We ran PBEsol on B3N2As (P3m1) (on the lattice of B3N2P) (remark: without LO-TO splitting) and found that its highest-frequency Γ mode without LO–TO splitting is 1142 cm^-1. We ran PET-OMat-S (machine-learned potential) on Ag2 Ge1 Se2 Te1 (Cmc2$_{1}$, #36) (remark: without LO-TO splitting) and found that its highest-frequency Γ mode without LO–TO splitting is 261 cm^-1.